{"formula": "monoclinic ordered Hf0.5Zr0.5O2", "sg": "Pc, no. 7", "case": "Ta_Hf-La_Hf pair, ordered mixed crystal", "xc": "DFT-HSE06", "complex binding energy (La_Hf^× + Ta_Hf^• -> (La_Hf-Ta_Hf)^•, positive if bound) [eV]": 0.14, "complex binding energy (La_Hf′ + Ta_Hf^• -> (La_Hf-Ta_Hf)^×, positive if bound) [eV]": 0.27, "complex binding energy (La_Hf′ + Ta_Hf^× -> (La_Hf-Ta_Hf)′, positive if bound) [eV]": 0.09, "complex binding energy (La_Hf′ + Ta_Hf′ -> (La_Hf-Ta_Hf)′′, positive if bound) [eV]": 0.00}
{"formula": "triclinic Ca2Co3O8", "sg": "P-1, no. 2", "case": "(001) surface, outermost layer Ca, subsurface 4 O, from the bulk band edges", "xc": "r²SCAN+U", "conduction band minimum below the vacuum level [eV]": 1.53}
{"formula": "In2AlAs3", "sg": "I-4m2", "case": "neutral In vacancy, In-rich", "xc": "r²SCAN+rVV10", "remark": "ends as As on In's site beside a vacancy of As", "defect formation enthalpy ΔHf [eV]": 3.36}
{"formula": "α-triberyllium dinitride", "case": "(110) surface, outermost layer Be2N, subsurface Be2N2, from the bulk band edges", "xc": "DFT-r2SCAN", "E_vac − E_VBM [eV]": 5.37}
{"formula": "cubic magnesium monoxide", "sg": "Fm-3m, no. 225", "case": "V_O-Al_Mg pair", "xc": "DFT-HSE06", "remark": "at or just beyond a band edge in HSE06", "(+/0) defect level above the top of the valence band [eV]": 6.63, "(+/0) defect level below the bottom of the conduction band [eV]": -0.09}
{"formula": "monoclinic Hf2Zr2C3", "sg": "C2/m, no. 12", "case": "(20-1) surface, outermost layer Hf, subsurface C", "xc": "DFT-r2SCAN", "workfunction [eV]": 3.78}
{"formula": "NiAs-type MgTe", "sg": "P63/mmc", "case": "Cu on Mg's site", "xc": "r²SCAN+rVV10 with HSE06 band edges", "remark": "further charges may be stable", "emission linewidth at 300 K for electron capture by the 0 charge state [eV]": 0.28}
{"formula": "Cs3AlO3", "sg": "P21/c", "case": "(010) surface, ending in Cs over Cs and O", "xc": "DFT-r2SCAN", "perpendicular relaxation of the outermost cesium atoms away from the slab's central plane [Å]": -0.16}
{"formula": "hexagonal UNiGa", "sg": "P-62m, no. 189", "case": "(0001) surface, outermost layer Ni2Ga3, subsurface U3Ni", "xc": "DFT-r2SCAN", "workfunction [eV]": 4.66}
{"formula": "triclinic Ce3CI5", "sg": "P-1, no. 2", "case": "(010) surface, outermost layer I, subsurface I and CeI, from the bulk band edges", "xc": "DFT-r2SCAN", "conduction band minimum below the vacuum level [eV]": 3.83}
{"formula": "orthorhombic VCr2AlB4", "sg": "Pmmm, no. 47", "case": "(001) surface, outermost layer Al, subsurface Cr", "xc": "DFT-r2SCAN", "workfunction [eV]": 3.64}
{"formula": "orthorhombic Ge2ON2", "sg": "Cmc21, no. 36", "case": "small hole polaron", "xc": "DFT-r2SCAN", "energy gain of the trapped state over the delocalized state [eV]": 0.40, "level position above the VBM [eV]": 1.27, "lattice deformation energy [eV]": 0.87, "hopping barrier [eV]": 0.13}
{"formula": "monoclinic In2MoO4(TeO3)2", "sg": "P21/c, no. 14", "case": "F_O defect, crystallographic site 4e, x/a = 0.08, y/b = 0.05, z/c = 0.33", "xc": "r²SCAN+rVV10 with HSE06 band edges", "emission linewidth at 300 K for hole capture by the 0 charge state [eV]": 0.64}
{"formula": "tetragonal K2NaNiF6", "sg": "I4/mmm, no. 139", "case": "(100) surface, outermost layer 2 F, subsurface K2NaNiF2, from the bulk band edges", "xc": "DFT-HSE06", "conduction band minimum below the vacuum level [eV]": 5.63}
{"formula": "TaSe5", "sg": "Cmcm", "case": "(041) surface, ending in Se over Se, Se, Ta, Se, 2 Se, Se and 2 Se", "xc": "r²SCAN+rVV10", "workfunction [eV]": 4.44}
{"formula": "β-rhenium(IV) chloride", "case": "(010) surface, outermost layer Cl, subsurface Cl", "xc": "r²SCAN+rVV10", "perpendicular relaxation of the outermost chlorine atoms away from the slab's central plane [Å]": 0.02}
{"formula": "tetragonal Zr5Ni4Al", "sg": "P4/m, no. 83", "case": "(100) surface, outermost layer a half layer of Zr, subsurface Ni", "xc": "DFT-r2SCAN", "perpendicular relaxation of the outermost zirconium atoms away from the slab's central plane [Å]": -0.30}
{"formula": "Hg2(AsO4)F", "sg": "C2/c", "case": "self-trapped electron", "xc": "DFT-r2SCAN", "remark": "no self-trapped carrier was found", "energy gain of the trapped state over the delocalized state [eV]": 0.00}
{"formula": "monoclinic Cs3Pr2PmS6", "sg": "C2/m, no. 12", "case": "Cs_Pr defect, growth conditions giving the lowest defect formation energy", "xc": "r²SCAN+rVV10 with HSE06 band edges", "remark": "further charges may be stable", "formation energy with the Fermi level at midgap [eV]": 1.77}
{"formula": "Co2Mn0.25Ti0.75Sn", "sg": "Fm-3m, no. 225", "case": "random mixed crystal", "xc": "DFT-r2SCAN", "cell volume per atom [Å3/atom]": 13.7}
{"formula": "tetragonal zinc carbodiimide", "sg": "I-42d, no. 122", "case": "Cr_Zn defect", "xc": "r²SCAN with HSE06 band edges", "number of unpaired electrons (q = +2)": 2, "number of unpaired electrons (q = +1)": 3, "number of unpaired electrons (q = 0)": 4, "number of unpaired electrons (q = -1)": 5, "number of unpaired electrons (q = -2)": 4}
{"formula": "cubic strontium iron niobate", "sg": "Fm-3m, no. 225", "case": "(100) surface, outermost layer FeNbO4, subsurface Sr2O2, from the bulk band edges", "xc": "r²SCAN+U", "E_vac − E_VBM [eV]": 6.23}
{"formula": "beta-diboron trioxide", "sg": "Cmc21, no. 36", "case": "C_O defect, 8b position, fractional coordinates 0.21, 0.13, 0.35", "xc": "r²SCAN with HSE06 band edges", "remark": "further charges may be stable", "(0/-) defect level above the top of the valence band [eV]": 3.63, "(0/-) defect level below the bottom of the conduction band [eV]": 7.00, "(-/2-) defect level above the top of the valence band [eV]": 6.80, "(-/2-) defect level below the bottom of the conduction band [eV]": 3.84}
{"formula": "4H-carborundum", "case": "substitutional vanadium impurity at the Si site, 2a position (0, 0, 0), optimal growth conditions for forming this defect", "xc": "r²SCAN with HSE06 band edges", "formation energy with the Fermi level at midgap [eV]": 2.74}